First-principles data

Crystal & Space group & Case & Theory & Remark & Substitution energy [eV] \\
\hline
ordered ZnS$_{0.6}$Se$_{0.4}$ & Cm, #8 & Br$_{\mathrm{S}}$ center (site 2 of 3), substitution level 1/9 & DFT-LDA & doubtful: it includes the strain energy of another functional's geometry & 1.86 \\
Sn$_2$TiSe$_6$ & P$\bar{3}$m1, #164 & Sb$_{\mathrm{Sn}}$ center, substitution level 1/8 & PBE+D3(BJ) & - & 0.67 \\
B20 ReSi & - & Cd$_{\mathrm{Re}}$ center, substitution level 1/16 & PET-OMat-S (machine-learned potential) & - & 2.31 \\
ordered Sn$_{0.5}$Si$_{0.5}$C & P3m1, #156 & In$_{\mathrm{Sn}}$ center (site 2 of 3), substitution level 1/9 & RPBE & doubtful: it includes the strain energy of another functional's geometry & 1.05 \\
defect chalcopyrite In$_2$CdTe$_4$ & - & Ga$_{\mathrm{Cd}}$ center, substitution level 1/5 & DFT (PBEsol) & doubtful & 0.69 \\
ordered HfSe$_{0.5}$Te$_{1.5}$ & P3m1, #156 & Sb$_{\mathrm{Te}}$ center (site 3 of 3), substitution level 1/12 & PET-MAD-S 1.6 (machine-learned potential) & doubtful: it includes the strain energy of another functional's geometry & 1.18 \\
wurtzite GaAs & - & Zn$_{\mathrm{Ga}}$ center, substitution level 1/24 & DFT (PBE) & doubtful & 0.58 \\
PtTi$_3$Si$_4$ & Pm, #6 & Zr$_{\mathrm{Ti}}$ center (site 3 of 3), substitution level 1/12 & MACE-MPA-0 (machine-learned potential) & - & -0.08 \\